Formula & Space group & Case & Functional & Remark & Highest zone-center phonon [cm⁻¹] \\
\hline
CoNi₂Ga₃ & P4/mmm, #123 & 8 GPa & r2SCAN & without LO-TO splitting & 259 \\